First-principles data

Calculations on a Ga atom (bonded to 5 O; 3.61 Å from the defect) at interstitial H (charge +1; as a hydroxyl; nearest metals Ga at 2.5 Å, In at 2.7 Å, Zn at 3.0 Å, In at 3.2 Å and Ga at 3.6 Å) in amorphous InGaZnO4 (cooled at 270 K/ps) with LAK on r2SCAN geometries (remark: such values missed their lab check; a learned potential made the glass; the sign means little, as η is near 1) yield a ⁷¹Ga NMR quadrupolar coupling parameter C_Q of 7.5 MHz.
Calculations on a Ga atom (bonded to 5 O; 3.71 Å from the defect) at interstitial H (charge -1; as a hydroxyl; nearest metals Ga at 2.6 Å, Ga at 2.6 Å, Ga at 2.8 Å, Ga at 2.8 Å and Ga at 2.9 Å) in Ga2O3 (amorphous) with HSE06 on r2SCAN geometries (remark: such values missed their lab check; a learned potential made the glass; metals trap two of the electrons, and in HSE06 such forms are almost never as stable as charge +1) yield a ⁷¹Ga NMR quadrupolar coupling parameter C_Q of 13.6 MHz.